Simulation summary

compound & space group & experimental value & functional & result \\
\hline
Sn3SeS2 & P21/c & - & DFT (r2SCAN) & mass per unit volume 5.20 g/cm³; formation energy with respect to competing phases 4 meV atom⁻¹; cohesion energy 3.51 eV atom⁻¹ \\
AlGeTe & R-3m, #166 & - & r2SCAN+rVV10 & mass per unit volume 4.47 g/cm³; formation energy with respect to competing phases -34 meV atom⁻¹; cohesion energy 3.77 eV atom⁻¹ \\
K2Pb2O3 & R32 & K2Pb2O3 (cubic, I213): density 5.98 g/cm³ & DFT (r2SCAN) & mass per unit volume 5.68 g/cm³; cohesion energy 3.65 eV atom⁻¹ \\
RbGaBr₃ & R-3, #148 & - & r2SCAN+rVV10 & mass per unit volume 3.52 g/cm³; cohesion energy 3.02 eV atom⁻¹ \\